First-principles data

## Au2V5Zr (P-4m2, No. 115)
WC results
remark: doubtful: it includes the strain energy of another functional's geometry
energy of mixing ΔE_mix (reference states: V3Au and Zr3Au, both in space group Pm-3n): 56.37 meV/atom